Q: What does PET-OMAD-S (machine-learned potential) give for LaPtAuAl2 in P4/nmm, no. 129?
A: The lowest zone-centre optic mode frequency (negative when imaginary) is 47.39 1/cm.

Task: estimate the SevenNet-l3i5 (machine-learned potential) result for Sc4Pd2AgIn in R-3m, no. 166.
Answer: lowest zone-centre optic mode frequency (negative when imaginary) -36.19 1/cm

Q: What does PBEsol give for NbCrTe5 in P21/m?
A: The lowest zone-centre optic mode frequency (negative when imaginary) is 33.50 1/cm.

Task: estimate the EAM (force field) result for Fe2Pd6Cu in Fmmm, no. 69.
Answer: lowest zone-centre optic mode frequency (negative when imaginary) 102.1 1/cm

Q: What does SevenNet-0 (machine-learned potential) give for Co5Ag3 in Imm2, no. 44?
A: The lowest zone-centre optic mode frequency (negative when imaginary) is 48.50 1/cm.

Task: estimate the PBEsol result for TiNi4 in I4/m, no. 87.
Answer: lowest zone-centre optic mode frequency (negative when imaginary) 169.7 1/cm

Task: estimate the PBEsol result for Nb5VW4 in P4/mmm, no. 123.
Answer: lowest zone-centre optic mode frequency (negative when imaginary) 39.33 1/cm

Q: What does PBEsol give for FeSeS in P21/c, no. 14?
A: The lowest zone-centre optic mode frequency (negative when imaginary) is 148.8 1/cm.

Task: estimate the PET-OMAD-S (machine-learned potential) result for V2AuS4 in Imm2, no. 44.
Answer: lowest zone-centre optic mode frequency (negative when imaginary) 65.46 1/cm

Q: What does PET-OMat-S (machine-learned potential) give for BaRhB in P4/nmm, no. 129?
A: The lowest zone-centre optic mode frequency (negative when imaginary) is 45.24 1/cm.

Task: estimate the PET-MAD-S 1.6 (machine-learned potential) result for Sc3Te4 in C2/m.
Answer: lowest zone-centre optic mode frequency (negative when imaginary) 74.25 1/cm

Task: estimate the PBEsol result for SrSbO2Cl in P21/m, no. 11.
Answer: lowest zone-centre optic mode frequency (negative when imaginary) 68.13 1/cm

Q: What does PBEsol give for Rh3Sn4 in C2/m, no. 12?
A: The lowest zone-centre optic mode frequency (negative when imaginary) is 69.11 1/cm.

Q: What does rVV10 give for InSb3S2Te4 in P1, no. 1?
A: The lowest zone-centre optic mode frequency (negative when imaginary) is 30.51 1/cm.

Task: estimate the PBEsol result for CaNiAsN in P4/nmm, no. 129.
Answer: lowest zone-centre optic mode frequency (negative when imaginary) 129.8 1/cm

Q: What does PBEsol give for Y5PtZn4 in P4/mmm, no. 123?
A: The lowest zone-centre optic mode frequency (negative when imaginary) is 47.78 1/cm.

Task: estimate the MACE-MPA-0 (machine-learned potential) result for Pb5CdSe6 in C2/m.
Answer: lowest zone-centre optic mode frequency (negative when imaginary) 31.30 1/cm

Q: What does rVV10 give for WReS4 in P-1, no. 2?
A: The lowest zone-centre optic mode frequency (negative when imaginary) is 48.96 1/cm.

Task: estimate the PBEsol result for Ti3NbC2N2 in R3m, no. 160.
Answer: lowest zone-centre optic mode frequency (negative when imaginary) 145.8 1/cm

Task: estimate the rVV10 result for Mg2Al2S2Se3 in P-3m1.
Answer: lowest zone-centre optic mode frequency (negative when imaginary) 38.49 1/cm

Task: estimate the PBEsol result for Y3Ru2Zn in P4/mmm.
Answer: lowest zone-centre optic mode frequency (negative when imaginary) 69.22 1/cm

Task: estimate the PET-OMAD-S (machine-learned potential) result for Zr2TaGe2 in P4/mbm, no. 127.
Answer: lowest zone-centre optic mode frequency (negative when imaginary) 90.11 1/cm

Q: What does PET-OMat-S (machine-learned potential) give for W2MoVO8 in Cmmm, no. 65 (remark: doubtful: it relaxed to a cell whose proportions differ from the given one's by over 8%)?
A: The lowest zone-centre optic mode frequency (negative when imaginary) is 119.9 1/cm.

Task: estimate the PET-OMat-S (machine-learned potential) result for Ti2VSi3 in Amm2, no. 38.
Answer: lowest zone-centre optic mode frequency (negative when imaginary) 147.6 1/cm

Task: estimate the MEAM (force field) result for V8Ni in I4/mmm, no. 139.
Answer: lowest zone-centre optic mode frequency (negative when imaginary) 121.2 1/cm

Task: estimate the PET-OMAD-S+D3(BJ) (machine-learned potential) result for Zn5S2SeTe2 in R3m.
Answer: lowest zone-centre optic mode frequency (negative when imaginary) 31.09 1/cm

Q: What does EAM (force field) give for FePd6Au5 in Cmmm, no. 65?
A: The lowest zone-centre optic mode frequency (negative when imaginary) is 68.94 1/cm.

Q: What does r2SCAN give for MnFe2Ni in R-3m, no. 166 (remark: doubtful)?
A: The lowest zone-centre optic mode frequency (negative when imaginary) is 98.42 1/cm.

Task: estimate the SevenNet-0 (machine-learned potential) result for TaMoB in Cmcm.
Answer: lowest zone-centre optic mode frequency (negative when imaginary) -129.5 1/cm

Q: What does SevenNet-0 (machine-learned potential) give for Sr2Zr2Sb2OF2 in I4/mmm?
A: The lowest zone-centre optic mode frequency (negative when imaginary) is 58.06 1/cm.

Q: What does r2SCAN give for Ba3MnSb2O6 in P-3m1, no. 164?
A: The lowest zone-centre optic mode frequency (negative when imaginary) is 90.43 1/cm.

Task: estimate the PBEsol result for LaIr2PdAl4 in R-3m, no. 166.
Answer: lowest zone-centre optic mode frequency (negative when imaginary) 88.59 1/cm